Computed values

The (01-12) face of rhombohedral ThZr2Fe9 (R-3m) was studied in r2SCAN meta-GGA, where its surface energy γ equals 2.24 J/m2.

The (01-11) face of trigonal K2Na4PI3 (P-3m1) was studied in r2SCAN meta-GGA, where its surface energy γ equals 0.21 J/m2.

The (33-1) face of monoclinic Mg2CdTe3 (Cc) was studied in r2SCAN+rVV10, where its surface energy γ equals 0.44 J/m2.

The (001) face of orthorhombic MnFe (Pmmn) was studied in r2SCAN meta-GGA, where its surface energy γ equals 2.30 J/m2.

Within r2SCAN meta-GGA, the (21-30) face of hexagonal YAgO2 (P63/mmc) is found to have a surface energy γ of 1.01 J/m2.

The (11-21) face of hexagonal HfCrAs (P-62m) was studied in r2SCAN meta-GGA, where its surface energy γ equals 1.49 J/m2.

The (001) surface of Cd3InCr8AsSe3S12 (Pm) was studied in r2SCAN meta-GGA (remark: may be polar), where its surface energy γ equals 0.79 J/m2.

Within r2SCAN meta-GGA, the (100) face of cubic LiCa4B3N6 (Im-3m) (remark: may be polar) is found to have a surface energy γ of 1.73 J/m2.

The (10-17) surface of ZrNbMn4 (R3m) was studied in r2SCAN+rVV10, where its surface energy γ equals 2.47 J/m2.

Within r2SCAN meta-GGA, the (20-1) surface of B2S3 (C2) is found to have a surface energy γ of 0.09 J/m2.

Within r2SCAN+rVV10, the (105) face of tetragonal Ni4Pd (I4/mmm) is found to have a surface energy γ of 2.15 J/m2.

The (11-20) face of LiNbO3-type lead nickelate was studied in r2SCAN meta-GGA, where its surface energy γ equals 1.02 J/m2.

Within r2SCAN meta-GGA, the (110) face of tetragonal TaNb4Fe4P4 (I4/m) is found to have a surface energy γ of 2.14 J/m2.

The (0001) face of CdI2-type nickel dioxide (nonmagnetic calculation) was studied in r2SCAN+rVV10, where its surface energy γ equals 0.20 J/m2.

The (10-12) surface of Ca4Mg3H14 (P-62m) was studied in r2SCAN meta-GGA, where its surface energy γ equals 0.68 J/m2.

Within r2SCAN meta-GGA, the (11-1) surface of ThC (C2/m) is found to have a surface energy γ of 0.98 J/m2.

Within r2SCAN meta-GGA, the (110) face of tetragonal V5Rh3 (P-4m2) is found to have a surface energy γ of 2.69 J/m2.

Within r2SCAN meta-GGA, the (112) face of tetragonal niobium arsenide (I41md) is found to have a surface energy γ of 1.92 J/m2.

The (01-13) face of trigonal La3RhSe2 (P-3m1) was studied in r2SCAN meta-GGA, where its surface energy γ equals 0.69 J/m2.

Within r2SCAN meta-GGA, the (101) face of orthorhombic Co9Si (Imma) is found to have a surface energy γ of 2.29 J/m2.

Within r2SCAN+rVV10, the (331) surface of Cd3ZnTe4 (P-43m) is found to have a surface energy γ of 0.47 J/m2.

Within r2SCAN meta-GGA, the (10-11) face of hexagonal Mn3Pd (P63/mmc) is found to have a surface energy γ of 1.52 J/m2.

The (10-13) face of trigonal CrSeI (P3m1) was studied in r2SCAN+rVV10 (remark: may be polar), where its surface energy γ equals 0.43 J/m2.

The (01-12) face of trigonal KNaMoO4 (P3m1) was studied in r2SCAN meta-GGA (remark: perhaps lowered by a distortion), where its surface energy γ equals 0.35 J/m2.